Computed values

r²SCAN predicts that AlSc2Y2N5 in R3m, #160 (+2% uniaxial strain along [1-100], other dimensions held) has a lowest optical phonon at the zone centre (negative if imaginary) of 98.83 cm⁻¹.
GGA-PBEsol predicts that Ti2HfC2 in R-3m, #166 has a lowest optical phonon at the zone centre (negative if imaginary) of 174.4 cm⁻¹.
GGA-PBEsol gives Cs3H2F in Immm (+1.5% biaxial strain in the (001) plane, other dimensions held) a lowest optical phonon at the zone centre (negative if imaginary) of 36.72 cm⁻¹, a mean electronic relative permittivity of 2.938 and a long-wavelength refractive index (mean over directions) of 1.714.
r²SCAN predicts that GaIn5AsPSb4 in Cm, #8 (+0.5% uniaxial strain along [100]) has a lowest optical phonon at the zone centre (negative if imaginary) of 34.34 cm⁻¹.
GGA-PBEsol predicts that Zn2Ba2AsSbF2 in P4mm, #99 (-0.5% uniaxial strain along [100]) (remark: doubtful: the smearing may have much effect on the result) has a lowest optical phonon at the zone centre (negative if imaginary) of 46.46 cm⁻¹.
r²SCAN gives SrB2PtO6 in R-3 (+1% biaxial strain in the (11-20) plane) a lowest optical phonon at the zone centre (negative if imaginary) of 115.6 cm⁻¹, a mean electronic relative permittivity of 4.104 and a long-wavelength refractive index (mean over directions) of 2.026.
r²SCAN gives NaAgGa2S2Te2 in C2 a lowest optical phonon at the zone centre (negative if imaginary) of 37.00 cm⁻¹, a mean electronic relative permittivity of 6.571 and a long-wavelength refractive index (mean over directions) of 2.563.
GGA-PBEsol predicts that Al3NiLa in I-4m2, #119 (on the lattice of LaNiGa3) has a lowest optical phonon at the zone centre (negative if imaginary) of 37.99 cm⁻¹.
SevenNet-0 (machine-learned potential) predicts that YNi2In in P63/mmc has a lowest optical phonon at the zone centre (negative if imaginary) of 71.04 cm⁻¹.
PET-OMAD-S (machine-learned potential) gives SnHgCu2Se3Te in Cm, #8 (-0.5% biaxial strain in the (010) plane) a lowest optical phonon at the zone centre (negative if imaginary) of 31.68 cm⁻¹.
r²SCAN predicts that B4P3Sb in Amm2 (+0.75% uniaxial strain along [001]) has a lowest optical phonon at the zone centre (negative if imaginary) of 138.9 cm⁻¹, a mean lattice thermal conductivity at 300 K of 153.4 W/(m K) and a mean lattice thermal conductivity at 300 K with a single isotope of each element of 173.5 W/(m K).
HSE gives Cu4CaBaSi4 in Cmmm, #65 (on the lattice of BaCaAu4Si4) a lowest optical phonon at the zone centre (negative if imaginary) of 42.36 cm⁻¹.